Relaxed structures from a DFT study of the As vacancy at the As core of the Lomer edge dislocation in GaAs (F-43m)

They can include metastable forms and reference structures, such as a clean host or a free molecule. Learned potentials proposed many of the starting structures, and made any amorphous part.

The defect in the dipole's cell (As279Ga280, charge -3), relaxed in r2SCAN:
559
Lattice="19.9079 -20.1493 -2.0116 19.9108 20.1493 1.9971 0 0 16.0337" pbc="T T T"
Ga 19.965 -17.996 -0.002
As 22.062 -16.556 -0.006
As 18.178 -16.409 -0.042
Ga 24.444 -12.278 -0.006
Ga 20.463 -12.223 -0.015
Ga 16.563 -12.125 -0.023
Ga 12.638 -11.989 -0.015
As 26.518 -10.885 0
As 22.473 -10.794 -0.01
As 10.62 -10.683 -0.013
As 14.642 -10.676 -0.019
As 18.547 -10.735 -0.016
Ga 8.624 -6.682 -0.009
Ga 12.594 -6.679 -0.013
Ga 16.496 -6.563 -0.013
Ga 20.374 -6.469 -0.012
Ga 24.391 -6.462 -0.008
Ga 28.482 -6.375 0.003
Ga 32.558 -6.351 0.023
As 10.608 -5.368 -0.008
As 6.718 -5.229 -0.006
As 14.498 -5.225 -0.01
As 18.353 -5.036 -0.01
As 22.32 -5.026 -0.008
As 26.357 -4.977 0.002
Ga 9.391 -1.242 -0.007
Ga 11.827 -1.24 -0.006
Ga 5.542 -0.824 -0.001
Ga 15.677 -0.821 -0.005
Ga 1.525 -0.738 0.003
Ga 19.699 -0.74 -0.004
Ga 23.75 -0.696 0
Ga 37.283 -0.671 0.009
Ga 27.869 -0.628 0.015
As 34.66 -4.937 0.072
As 30.496 -4.845 0.061
Ga 33.21 -0.561 0.091
Ga 32.692 -2.091 1.923
Ga 36.041 2.385 1.913
As 34.337 4.039 1.914
As 19.486 -19.384 1.999
Ga 22.276 -15.132 1.997
Ga 18.336 -15.038 1.991
As 24.361 -13.731 1.999
As 20.37 -13.633 1.994
As 16.503 -13.486 1.987
Ga 22.47 -9.352 1.996
Ga 26.512 -9.39 2.003
Ga 30.524 -9.398 2.009
Ga 10.615 -9.34 1.99
Ga 14.629 -9.335 1.988
Ga 18.54 -9.348 1.992
As 8.604 -8.023 1.995
As 12.623 -8.019 1.992
As 16.579 -7.93 1.992
As 20.479 -7.89 1.995
As 24.474 -7.921 2
As 28.509 -7.88 2.012
Ga 10.606 -4.033 1.996
Ga 6.832 -3.866 1.998
Ga 14.379 -3.863 1.995
Ga 18.153 -3.622 1.995
Ga 22.119 -3.593 1.996
Ga 26.199 -3.51 2.004
As 8.781 -2.517 1.997
As 12.429 -2.515 1.999
As 5.109 -2.217 2.003
As 16.101 -2.213 1.999
As 20.035 -2.146 2
As 24.031 -2.12 2.003
As 36.941 -2.106 2.006
As 28.143 -2.02 2.035
Ga 8.182 1.906 2.006
Ga 13.047 1.91 2.002
Ga 4.06 2.1 2.008
Ga 17.183 2.1 2
Ga 21.206 2.148 1.999
Ga 25.161 2.202 2.01
As 10.618 3.103 2.008
As 6.248 3.468 2.007
As 14.993 3.464 2.006
As 19.103 3.582 2.003
As 23.088 3.632 1.998
As 26.859 3.874 2.003
As 30.633 4.13 2.046
Ga 8.608 7.719 2.01
Ga 12.636 7.719 2.012
Ga 16.71 7.864 2.01
Ga 20.707 7.894 2.003
Ga 24.61 7.986 1.995
Ga 28.533 8.129 1.993
As 10.619 9.238 2.017
As 14.631 9.262 2.017
As 18.691 9.331 2.009
As 22.621 9.384 1.998
As 26.524 9.442 1.991
Ga 24.634 13.576 1.994
Ga 16.718 13.706 2.03
Ga 20.746 13.682 2.008
As 18.796 15.137 2.019
As 22.775 15.106 2.001
Ga 34.719 -3.454 2.141
Ga 30.473 -3.266 2.077
Ga 28.867 2.54 2.135
Ga 32.457 2.568 2.099
As 32.934 0.899 3.871
As 35.501 1.137 3.948
Ga 19.959 -17.997 3.997
As 22.057 -16.556 4
As 18.154 -16.428 4.012
Ga 24.444 -12.278 4.005
Ga 20.462 -12.223 4.003
Ga 16.562 -12.126 3.996
Ga 12.639 -11.988 3.982
As 26.517 -10.884 4.008
As 22.472 -10.794 4.003
As 10.62 -10.682 3.991
As 14.642 -10.675 3.994
As 18.546 -10.736 3.999
Ga 8.624 -6.68 3.998
Ga 12.593 -6.677 3.995
Ga 16.496 -6.561 3.997
Ga 20.373 -6.467 4
Ga 24.39 -6.459 4.006
Ga 28.476 -6.385 4.028
Ga 32.544 -6.368 4.018
As 10.607 -5.366 4
As 6.718 -5.228 4.002
As 14.498 -5.224 3.999
As 18.352 -5.034 4
As 22.319 -5.023 4.002
As 26.354 -4.977 4.007
As 30.474 -4.878 4.027
Ga 9.383 -1.242 4.003
Ga 11.819 -1.238 4.003
Ga 5.525 -0.823 4.009
Ga 15.666 -0.82 4.003
Ga 1.48 -0.725 4.011
Ga 19.674 -0.739 4.004
Ga 23.694 -0.698 4.005
Ga 37.16 -0.677 3.997
Ga 27.809 -0.53 4.011
As 7.735 0.526 4.009
As 13.47 0.527 4.006
As 3.653 0.699 4.01
As 17.539 0.696 4.005
As 21.56 0.745 4.004
As 25.567 0.798 4.005
As 29.542 1.117 3.976
Ga 10.621 4.633 4.013
Ga 6.413 4.912 4.011
Ga 14.833 4.909 4.011
Ga 18.891 5.006 4.007
Ga 22.866 5.044 4.002
Ga 26.708 5.258 3.99
Ga 34.413 5.316 3.974
Ga 30.571 5.508 3.982
As 8.589 6.212 4.015
As 12.654 6.21 4.016
As 16.799 6.408 4.013
As 20.824 6.47 4.006
As 24.695 6.606 3.995
As 28.557 6.785 3.989
As 32.551 6.829 3.982
Ga 14.629 10.761 4.022
Ga 18.675 10.782 4.013
Ga 22.607 10.782 4.002
Ga 26.52 10.794 3.993
As 16.669 12.218 4.024
As 20.664 12.246 4.008
As 24.567 12.202 3.997
As 12.621 12.27 4.026
Ga 22.962 16.527 4.005
Ga 18.97 16.586 4.024
As 21.078 18.007 4.006
As 34.685 -5.027 4.059
As 32.706 -2.008 5.797
Ga 28.854 2.531 5.819
Ga 32.434 2.468 5.769
As 30.646 4.091 5.894
As 19.535 -19.398 5.999
Ga 18.327 -15.052 6.022
Ga 22.266 -15.135 6.007
As 24.355 -13.734 6.008
As 20.358 -13.639 6.012
As 16.494 -13.497 6.002
Ga 22.468 -9.351 6.008
Ga 26.505 -9.399 6.018
Ga 10.613 -9.339 5.993
Ga 14.626 -9.331 5.996
Ga 18.539 -9.346 6.002
As 8.603 -8.023 6.001
As 12.62 -8.017 5.999
As 16.577 -7.928 6.002
As 20.478 -7.889 6.005
As 24.472 -7.924 6.01
As 28.501 -7.896 6.025
Ga 10.603 -4.033 6.005
Ga 6.825 -3.865 6.006
Ga 14.379 -3.862 6.004
Ga 18.158 -3.621 6.005
Ga 22.136 -3.591 6.006
Ga 26.247 -3.507 6.007
Ga 34.64 -3.519 6.033
As 8.777 -2.517 6.007
As 12.427 -2.515 6.006
As 5.098 -2.219 6.012
As 16.103 -2.213 6.006
As 20.044 -2.147 6.005
As 24.057 -2.122 6.004
As 36.881 -2.115 6
As 28.226 -2.038 5.981
Ga 8.18 1.907 6.013
Ga 13.046 1.911 6.012
Ga 4.056 2.1 6.012
Ga 17.181 2.101 6.011
Ga 21.203 2.148 6.009
Ga 25.154 2.2 5.994
Ga 36.014 2.344 6.023
As 10.616 3.104 6.016
As 6.245 3.468 6.014
As 14.992 3.465 6.015
As 19.102 3.583 6.012
As 23.085 3.633 6.008
As 26.853 3.871 5.975
As 34.298 3.983 6.003
Ga 8.607 7.72 6.02
Ga 12.634 7.719 6.021
Ga 16.709 7.864 6.018
Ga 20.706 7.893 6.01
Ga 24.61 7.985 5.997
Ga 28.532 8.13 5.981
As 10.618 9.239 6.024
As 14.63 9.261 6.024
As 18.691 9.33 6.017
As 22.621 9.382 6.004
As 26.523 9.443 5.995
Ga 24.634 13.577 6.001
Ga 16.74 13.661 6.047
Ga 20.749 13.679 6.012
As 18.795 15.122 6.014
As 22.774 15.104 6.005
Ga 30.605 -3.392 6.052
Ga 33.094 -0.772 7.884
As 35.391 0.843 7.939
As 29.316 1.33 7.944
As 31.807 1.308 7.914
Ga 30.59 5.445 7.887
Ga 19.937 -18.002 8.004
As 22.04 -16.562 8.008
As 18.071 -16.501 7.997
Ga 24.438 -12.282 8.015
Ga 20.459 -12.224 8.013
Ga 16.555 -12.125 7.999
Ga 12.621 -11.99 7.985
As 26.513 -10.891 8.021
As 22.469 -10.795 8.012
As 10.611 -10.679 7.996
As 14.631 -10.681 7.995
As 18.542 -10.737 8.006
Ga 8.622 -6.681 8.005
Ga 12.591 -6.677 8.004
Ga 16.495 -6.56 8.006
Ga 20.376 -6.463 8.007
Ga 24.393 -6.46 8.013
Ga 28.468 -6.401 8.035
Ga 32.559 -6.396 8.04
As 10.605 -5.366 8.008
As 6.716 -5.229 8.01
As 14.496 -5.224 8.008
As 18.353 -5.034 8.008
As 22.324 -5.023 8.01
As 26.363 -4.979 8.011
As 34.665 -4.997 8.035
As 30.498 -4.904 8.041
Ga 9.389 -1.241 8.011
Ga 11.825 -1.239 8.011
Ga 5.535 -0.825 8.015
Ga 15.677 -0.82 8.011
Ga 1.512 -0.741 8.014
Ga 19.7 -0.74 8.01
Ga 23.752 -0.699 8.003
Ga 37.264 -0.68 7.982
Ga 27.87 -0.646 7.98
As 7.74 0.525 8.016
As 13.477 0.527 8.014
As 3.665 0.695 8.015
As 17.555 0.694 8.013
As 21.595 0.743 8.011
As 25.646 0.807 8.002
Ga 10.619 4.632 8.022
Ga 6.408 4.911 8.02
Ga 14.833 4.909 8.02
Ga 18.892 5.006 8.016
Ga 22.867 5.043 8.009
Ga 26.72 5.254 7.967
Ga 34.386 5.327 7.996
As 8.586 6.211 8.023
As 12.654 6.209 8.024
As 16.8 6.408 8.022
As 20.826 6.47 8.016
As 24.701 6.6 7.995
As 28.583 6.757 7.957
As 32.529 6.827 7.98
Ga 10.615 10.744 8.034
Ga 14.629 10.753 8.032
Ga 18.685 10.767 8.03
Ga 22.609 10.78 8.008
Ga 26.518 10.796 7.995
As 16.68 12.194 8.043
As 20.665 12.243 8.014
As 24.566 12.203 8.004
As 12.619 12.263 8.034
Ga 22.947 16.525 8.008
Ga 18.932 16.583 8.002
As 21.054 18.001 8.008
Ga 32.277 2.639 9.937
As 19.538 -19.4 10.014
Ga 18.301 -15.083 9.994
Ga 22.258 -15.138 10.012
As 20.339 -13.657 10.004
As 24.348 -13.739 10.016
As 16.483 -13.507 9.993
Ga 26.507 -9.401 10.027
Ga 10.605 -9.341 10.003
Ga 14.619 -9.337 10.001
Ga 18.541 -9.339 10.003
Ga 22.471 -9.348 10.013
As 8.599 -8.023 10.009
As 12.615 -8.021 10.006
As 16.572 -7.932 10.007
As 20.481 -7.885 10.01
As 24.477 -7.922 10.017
As 28.508 -7.896 10.037
Ga 10.608 -4.033 10.013
Ga 6.833 -3.867 10.015
Ga 14.383 -3.862 10.012
Ga 18.165 -3.62 10.012
Ga 22.147 -3.589 10.013
Ga 26.248 -3.523 10.014
Ga 34.795 -3.539 10.031
Ga 30.535 -3.4 10.032
As 8.783 -2.517 10.015
As 12.432 -2.516 10.015
As 5.107 -2.219 10.02
As 16.109 -2.214 10.015
As 20.055 -2.147 10.014
As 24.075 -2.118 10.013
As 36.958 -2.109 10.003
As 28.244 -2.033 10.013
As 32.804 -2.044 10.006
Ga 8.176 1.906 10.021
Ga 13.05 1.91 10.02
Ga 4.045 2.098 10.021
Ga 17.186 2.098 10.018
Ga 21.207 2.143 10.015
Ga 25.154 2.187 10.004
Ga 35.913 2.188 9.958
Ga 28.823 2.645 9.959
As 10.616 3.102 10.024
As 6.238 3.466 10.022
As 14.995 3.464 10.023
As 19.106 3.581 10.02
As 23.087 3.628 10.014
As 26.799 3.909 9.994
As 34.286 3.932 9.98
As 30.551 4.25 9.963
Ga 8.605 7.715 10.03
Ga 12.635 7.714 10.032
Ga 16.711 7.861 10.028
Ga 20.711 7.889 10.023
Ga 24.613 7.981 9.999
Ga 28.538 8.115 9.96
As 10.618 9.232 10.036
As 14.631 9.256 10.034
As 18.697 9.323 10.033
As 22.624 9.38 10.011
As 26.529 9.433 9.988
Ga 24.635 13.572 10.01
Ga 16.737 13.678 10.035
Ga 20.748 13.68 10.013
As 18.795 15.131 10.011
As 22.775 15.103 10.013
Ga 19.944 -17.998 12.019
As 22.045 -16.56 12.017
As 18.091 -16.48 12
Ga 24.439 -12.284 12.02
Ga 20.461 -12.224 11.999
Ga 16.562 -12.116 11.986
Ga 12.62 -11.988 12.003
As 26.514 -10.893 12.027
As 22.471 -10.796 12.011
As 10.61 -10.678 12.008
As 14.631 -10.681 12.005
As 18.547 -10.731 12
Ga 8.625 -6.684 12.017
Ga 12.593 -6.68 12.012
Ga 16.497 -6.562 12.011
Ga 20.379 -6.464 12.015
Ga 24.396 -6.46 12.021
Ga 28.48 -6.388 12.036
Ga 32.576 -6.388 12.042
As 10.608 -5.368 12.016
As 6.72 -5.231 12.019
As 14.499 -5.226 12.015
As 18.356 -5.035 12.015
As 22.329 -5.021 12.019
As 26.371 -4.974 12.025
Ga 9.391 -1.241 12.019
Ga 11.827 -1.239 12.02
Ga 5.538 -0.825 12.024
Ga 15.681 -0.821 12.02
Ga 1.518 -0.742 12.026
Ga 19.704 -0.741 12.02
Ga 23.753 -0.702 12.019
Ga 37.288 -0.701 12.017
Ga 27.858 -0.635 12.021
Ga 33.208 -0.647 12.016
As 7.742 0.525 12.025
As 13.479 0.526 12.023
As 3.667 0.694 12.026
As 17.559 0.693 12.021
As 21.599 0.743 12.02
As 25.645 0.811 12.019
As 35.417 0.836 11.997
As 29.306 1.342 11.997
As 31.79 1.347 11.981
Ga 10.619 4.63 12.03
Ga 6.404 4.909 12.028
Ga 14.834 4.907 12.029
Ga 18.891 5.004 12.025
Ga 22.865 5.04 12.02
Ga 26.7 5.276 12.003
Ga 34.38 5.305 11.978
Ga 30.537 5.557 11.972
As 8.584 6.207 12.032
As 12.654 6.206 12.034
As 16.799 6.407 12.032
As 20.825 6.467 12.027
As 24.684 6.613 12.011
As 28.529 6.82 11.99
As 32.538 6.835 11.989
Ga 10.618 10.736 12.044
Ga 14.638 10.748 12.042
Ga 18.682 10.779 12.034
Ga 22.611 10.778 12.016
Ga 26.53 10.773 12.006
As 16.673 12.215 12.043
As 20.668 12.246 12.02
As 24.577 12.189 12.011
Ga 22.962 16.52 12.018
Ga 18.975 16.561 12.02
As 21.075 17.999 12.018
As 34.679 -4.974 12.056
As 30.526 -4.871 12.051
As 12.627 12.253 12.052
As 19.549 -19.393 14.028
Ga 22.27 -15.136 14.02
Ga 18.34 -15.036 13.98
As 24.357 -13.735 14.024
As 20.369 -13.631 14.004
As 16.514 -13.472 13.987
Ga 22.468 -9.354 14.017
Ga 26.508 -9.397 14.027
Ga 10.613 -9.343 14.018
Ga 14.626 -9.336 14.01
Ga 18.539 -9.349 14.011
As 8.603 -8.025 14.021
As 12.62 -8.021 14.016
As 16.577 -7.931 14.014
As 20.478 -7.891 14.016
As 24.474 -7.925 14.022
As 28.509 -7.886 14.038
Ga 10.609 -4.035 14.021
Ga 6.834 -3.867 14.023
Ga 14.384 -3.863 14.02
Ga 18.165 -3.622 14.021
Ga 22.146 -3.59 14.025
Ga 26.246 -3.517 14.033
As 8.784 -2.518 14.022
As 12.434 -2.517 14.023
As 5.109 -2.219 14.029
As 16.109 -2.215 14.023
As 20.054 -2.147 14.024
As 24.073 -2.117 14.027
As 36.961 -2.105 14.037
As 28.245 -2.029 14.033
Ga 8.179 1.907 14.03
Ga 13.05 1.909 14.028
Ga 4.049 2.099 14.031
Ga 17.186 2.098 14.027
Ga 21.206 2.143 14.026
Ga 25.152 2.19 14.03
Ga 35.941 2.227 14.004
Ga 28.822 2.657 14.028
Ga 32.269 2.706 13.987
As 10.617 3.102 14.033
As 6.241 3.466 14.031
As 14.995 3.463 14.032
As 19.105 3.58 14.029
As 23.085 3.629 14.025
As 26.795 3.915 14.015
As 34.298 3.957 13.983
As 30.528 4.289 13.994
Ga 8.606 7.714 14.038
Ga 12.637 7.715 14.04
Ga 16.712 7.863 14.037
Ga 20.708 7.894 14.03
Ga 24.612 7.982 14.024
Ga 28.538 8.114 14.028
As 10.62 9.233 14.047
As 14.633 9.259 14.046
As 18.692 9.333 14.038
As 22.622 9.383 14.024
As 26.529 9.433 14.022
Ga 24.641 13.568 14.015
Ga 16.745 13.682 14.049
Ga 20.756 13.675 14.027
As 18.807 15.127 14.032
As 22.781 15.1 14.021
Ga 34.781 -3.515 14.072
Ga 30.55 -3.381 14.066
As 32.813 -1.99 14.06
As 7.745 0.526 16.034
As 13.477 0.526 16.031
As 3.673 0.697 16.036
As 17.555 0.694 16.03
As 21.594 0.744 16.029
As 25.645 0.813 16.034
As 35.452 0.904 16.022
As 29.33 1.349 16.04
As 31.812 1.421 16
Ga 10.621 4.63 16.038
Ga 6.41 4.91 16.036
Ga 14.835 4.908 16.036
Ga 18.892 5.006 16.033
Ga 22.867 5.043 16.031
Ga 26.72 5.257 16.044
Ga 34.406 5.368 15.958
As 8.587 6.208 16.041
As 12.655 6.208 16.042
As 16.8 6.407 16.039
As 20.826 6.47 16.032
As 24.699 6.602 16.029
As 28.575 6.772 16.038
As 32.529 6.839 16.004
Ga 10.62 10.749 16.048
Ga 18.677 10.785 16.043
Ga 22.607 10.782 16.028
Ga 26.52 10.792 16.021
As 20.665 12.25 16.035
As 24.568 12.201 16.023
Ga 22.965 16.519 16.027
Ga 18.977 16.565 16.042
As 21.079 18 16.03
Ga 30.582 5.468 16.083
Ga 14.634 10.761 16.05
As 16.669 12.226 16.057
As 12.626 12.275 16.065
